Computed values

[RPBE] NiAs-type platinum monobismuthide, (11-20) slab: RPBE adsorption energy of H = -0.18 eV
[hybrid DFT (HSE06)] tetragonal AlO6SbTi (P42nm): computed Eg = 3.36 eV